Simulation summary

We ran G0W0@ωB97X-D3(BJ)//ωB97X-D3(BJ) on gaseous Zr(MeCp)Me (name: methyl(methylcyclopentadienyl)zirconium) (remark: not checked against measurements) and found that its binding energy of occupied level 7, counted from the highest, with levels of like energy grouped is 12.7 eV, its binding energy of occupied level 8, counted from the highest, with levels of like energy grouped is 12.9 eV, its binding energy of occupied level 9, counted from the highest, with levels of like energy grouped is 13.0 eV, its binding energy of occupied level 10, counted from the highest, with levels of like energy grouped is 13.7 eV, its binding energy of occupied level 11, counted from the highest, with levels of like energy grouped is 14.8 eV and its binding energy of occupied level 12, counted from the highest, with levels of like energy grouped is 14.8 eV.
We ran G0W0@ωB97X-D3(BJ)//ωB97X-D3(BJ) on gaseous GeOI (name: iodooxogermanium) (remark: not checked against measurements) and found that its binding energy of occupied level 7, counted from the highest, with levels of like energy grouped is 12.0 eV, its binding energy of occupied level 8, counted from the highest, with levels of like energy grouped is 13.0 eV, its binding energy of occupied level 9, counted from the highest, with levels of like energy grouped is 15.7 eV, its binding energy of occupied level 10, counted from the highest, with levels of like energy grouped is 16.4 eV, its binding energy of occupied level 11, counted from the highest, with levels of like energy grouped is 21.9 eV and its binding energy of occupied level 12, counted from the highest, with levels of like energy grouped is 27.8 eV.
We ran G0W0@ωB97X-D3(BJ)//ωB97X-D3(BJ) on gaseous RhH(PF3) (name: hydrido(trifluorophosphine)rhodium) (remark: not checked against measurements) and found that its binding energy of occupied level 7, counted from the highest, with levels of like energy grouped is 15.4 eV, its binding energy of occupied level 8, counted from the highest, with levels of like energy grouped is 15.9 eV, its binding energy of occupied level 9, counted from the highest, with levels of like energy grouped is 17.0 eV, its binding energy of occupied level 10, counted from the highest, with levels of like energy grouped is 18.3 eV, its binding energy of occupied level 11, counted from the highest, with levels of like energy grouped is 19.0 eV and its binding energy of occupied level 12, counted from the highest, with levels of like energy grouped is 22.2 eV.
We ran G0W0@ωB97X-D3(BJ)//ωB97X-D3(BJ) on gaseous c-C5H10 (name: cyclopentane) and found that its binding energy of occupied level 7, counted from the highest, with levels of like energy grouped is 18.9 eV.
When gaseous ScCp2(SH) (name: bis(cyclopentadienyl)(sulfanyl)scandium) is calculated with G0W0@ωB97X-D3(BJ)//ωB97X-D3(BJ) (remark: not checked against measurements), the binding energy of occupied level 7, counted from the highest, with levels of like energy grouped is 13.1 eV, the binding energy of occupied level 8, counted from the highest, with levels of like energy grouped is 13.3 eV, the binding energy of occupied level 9, counted from the highest, with levels of like energy grouped is 13.8 eV, the binding energy of occupied level 10, counted from the highest, with levels of like energy grouped is 13.9 eV, the binding energy of occupied level 11, counted from the highest, with levels of like energy grouped is 17.7 eV and the binding energy of occupied level 12, counted from the highest, with levels of like energy grouped is 18.2 eV.
We ran G0W0@ωB97X-D3(BJ)//ωB97X-D3(BJ) on gaseous B(GeH3)Cl2 (name: dichloro(germyl)borane) and found that its binding energy of occupied level 7, counted from the highest, with levels of like energy grouped is 17.0 eV and its binding energy of occupied level 8, counted from the highest, with levels of like energy grouped is 19.0 eV.
We ran G0W0@ωB97X-D3(BJ)//ωB97X-D3(BJ) on gaseous Ru(chd)(CO)3 (name: tricarbonyl(1,3-cyclohexadiene)ruthenium) (remark: not checked against measurements) and found that its binding energy of occupied level 7, counted from the highest, with levels of like energy grouped is 12.1 eV, its binding energy of occupied level 8, counted from the highest, with levels of like energy grouped is 12.8 eV, its binding energy of occupied level 9, counted from the highest, with levels of like energy grouped is 13.9 eV, its binding energy of occupied level 10, counted from the highest, with levels of like energy grouped is 14.6 eV, its binding energy of occupied level 11, counted from the highest, with levels of like energy grouped is 15.1 eV and its binding energy of occupied level 12, counted from the highest, with levels of like energy grouped is 15.4 eV.
We ran G0W0@ωB97X-D3(BJ)//ωB97X-D3(BJ) on gaseous Se(NMe2)2 (name: bis(dimethylamido)selenium) and found that its binding energy of occupied level 7, counted from the highest, with levels of like energy grouped is 14.2 eV, its binding energy of occupied level 8, counted from the highest, with levels of like energy grouped is 15.2 eV, its binding energy of occupied level 9, counted from the highest, with levels of like energy grouped is 15.2 eV, its binding energy of occupied level 10, counted from the highest, with levels of like energy grouped is 15.6 eV, its binding energy of occupied level 11, counted from the highest, with levels of like energy grouped is 15.9 eV and its binding energy of occupied level 12, counted from the highest, with levels of like energy grouped is 16.3 eV.
We ran G0W0@ωB97X-D3(BJ)//ωB97X-D3(BJ) on gaseous ZrF4(C2H4) (name: (ethylene)tetrafluorozirconium) (remark: not checked against measurements) and found that its binding energy of occupied level 7, counted from the highest, with levels of like energy grouped is 16.1 eV, its binding energy of occupied level 8, counted from the highest, with levels of like energy grouped is 17.5 eV, its binding energy of occupied level 9, counted from the highest, with levels of like energy grouped is 20.7 eV, its binding energy of occupied level 10, counted from the highest, with levels of like energy grouped is 25.8 eV, its binding energy of occupied level 11, counted from the highest, with levels of like energy grouped is 35.1 eV and its binding energy of occupied level 12, counted from the highest, with levels of like energy grouped is 36.2 eV.